With r2SCAN+rVV10, we obtain for orthorhombic PbSnF₈ (space group Cmmm) a density of 5.93 g/cm³, an energy above competing phases of 14 meV/atom and a cohesive energy of 3.74 eV/atom.
Calculations on the Ir/3-layer BeSe/Si(110) heterostructure with PBE yield an electron barrier of 1.14 eV, a log10 of the density of mid-gap states of 13.08 per eV and cm² and a work of separation of 0.922 J/m².
With r2SCAN+rVV10, we obtain for a (100)-oriented surface of ullmannite (nickel antimonide sulfide) (spin polarization neglected) a work function of 4.8 eV.
Calculations on tetragonal SrTa₄W₃As₂ (space group P4/mmm) with r2SCAN meta-GGA yield a magnetic moment of 0.0 μB per atom.